Simulation summary

compound  case  method  remark  result
substitutional Si on the C site near the SiO2/4H-SiC(11-20) interface  at a depth of 3.8 Å in the 4H-SiC from interface 1, site bound to 4 Si  r2SCAN  one site in one model; the same calculation in HSE06 missed its lab check  U_eff = E(q+1) + E(q−1) − 2E(q) at q = +1 0.33 eV
hydrogen interstitial defect in a-Sn-Zn-O, Sn/Zn = 1/2  model 2 (154 atoms/cell), Fermi level at E_C, reservoir ½H2  DD-PBE0  a learned potential made the glass; not checked against measurements; corrected for the glass's own relaxation  formation energy at the most stable site in charge state +1 -0.93 eV
transition state for gas-phase ligand exchange between SiBr4 and Ga(CH3)3 to give SiBr3CH3 and Ga(CH3)2Br  singlet-state reaction  ωB97X-D3(BJ)  -  bond-forming Ga···Br distance 2.56 Å; Mayer bond order of the forming Ga-Br bond 0.36
an extra Mo atom in amorphous CaMgSi2O6  charge +4, Fermi level at mid-gap, mean over cells' lowest sites  r2SCAN  not checked against measurements; a learned potential made the glass  heat of solution relative to bulk Mo 2.73 eV; incorporation energy relative to an isolated Mo atom -2.88 eV